Compound; Symmetry; Case; Theory; Remark; ω_max(Γ) [cm^-1]
pyrochlore Lu2O7V2; Fd-3m; +1.2% axial strain in the [110] direction; DFT (PBEsol); without LO-TO splitting; 654
Pd5TiZn; P4/mmm; -; DFT (PBEsol); without LO-TO splitting; 251